When CH₃CH* dissociation into CH₃* and CH* on Rh(100) is calculated with RPBE//rev-vdW-DF2 (remark: not checked against measurements), the reaction energy at infinite separation of the adsorbed species is -0.34 eV.
When an O atom (bonded to 1 In, 1 Ga and 2 Zn; 3.47 Å from the defect) (the lower in coupling of 2 such) at an O vacancy with one H 3.6 Å away (charge -1; as H on metal; the missing O was bonded to 4 Zn; the metals nearest to the vacant site are Zn at 1.6 Å, In at 1.6 Å, Zn at 1.9 Å, Zn at 3.3 Å and Zn at 3.5 Å) in amorphous 1:3:6 indium-gallium-zinc oxide is calculated with r2SCAN (remark: such values missed their lab check; a learned potential made the glass; metals trap two of the electrons, and in HSE06 such forms are almost never as stable as charge +1; the sign means little, as η is near 1), the C_Q(¹⁷O) is -2.93 MHz and the EFG asymmetry parameter η is 0.95.